First-principles data

compound; method; remark; result
ZrH2 (101) [I4/mmm]/As2Se3 (010) [P21/c] junction; r2SCAN+rVV10; this method failed a lab check: work of separation; interface separation energy 1.06 J m⁻²
Fd-3m PrPt2(100) on P21/c NdS2(100); r2SCAN+rVV10; this method failed a lab check: work of separation; interface separation energy 1.61 J m⁻²
Pna21 CdP2(100) on Pnna BiTaO4(010); r2SCAN+rVV10; -; "interface separation energy 0.937 J m⁻²; shortest interfacial contact distance 2.20 Å; interface dipole (ID) 1.20 eV"
CuSe2 (010) [Pnnm]/Cu (100) [Fm-3m] junction, lattice match 4; r2SCAN+rVV10; -; "interface separation energy 1.72 J m⁻²; shortest interfacial contact distance 2.29 Å; work function difference (film minus the substrate) 0.573 eV"
BaGeF6 (01-12) [R-3m]/LaSb5O12 (10-14) [R-3m] junction; r2SCAN+rVV10; -; "interface separation energy 0.666 J m⁻²; shortest interfacial contact distance 2.26 Å; interface dipole (ID) -1.21 eV"
P42/mnm MoO2(100) on F-43m BeS(110); r2SCAN+rVV10; this method failed a lab check: work of separation; interface separation energy 1.81 J m⁻²
ScPt3 (111) [Pm-3m]/Zr2Si (001) [I4/mcm] junction; r2SCAN+rVV10; -; "interface separation energy 4.36 J m⁻²; shortest interfacial contact distance 2.58 Å; work function difference (film minus the substrate) 0.889 eV"
V2B3 (010) [Cmcm]/Ba3SnO (110) [Pm-3m] junction; r2SCAN+rVV10; -; "interface separation energy 1.42 J m⁻²; shortest interfacial contact distance 2.56 Å; work function difference (film minus the substrate) 2.29 eV"